crystal; case; method; remark; Bader charge of the Sc atom [e]; total Bader charge of the ligands [e]; outward displacement of the Sc atom [Å]; length of the Sc atom's shortest bond to the surface [Å]; number of the Sc atom's remaining bonds to the surface
bare bixbyite Sc2O3(111); "top Sc atom (originally bonded to 5 O) carrying 2 Me2amd (the surface has 2 H on its O atoms; Me2amd = N,N'-dimethylacetamidinate), 1.67 nm² cell"; r²SCAN+rVV10; a state may be metastable; 2.10; -1.47; 0.53; 1.98; 4